DFT results

amorphous SiO2 film surface with an areal OH density of 4.1/nm², reaction O-[C3H9Si]* + MoO2Br2 → O-MoOBr2(O[C3H9Si])* at a full inhibitor layer of (dimethylamino)trimethylsilane (bound by SiMe3(NMe2) + H* → SiC3H9* + C2H7N; 2.8 per nm²), 1.45 nm² cell, gas at 10 Pa by transition-state theory on HSE06-D3(BJ)//r2SCAN+rVV10 (remark: not checked against measurements; one patch of a glass that a learned potential made; the product can fall back, so it assumes a further step that takes 1 s; the slab has a lower form; with estimated vibrations) → log10 of the net rate per site in s⁻¹, ignoring competing reactions (250 °C) -12.5, log10 of the net rate per site in s⁻¹, ignoring competing reactions (400 °C) -11.5, log10 of the net rate per site in s⁻¹, ignoring competing reactions (550 °C) -12.0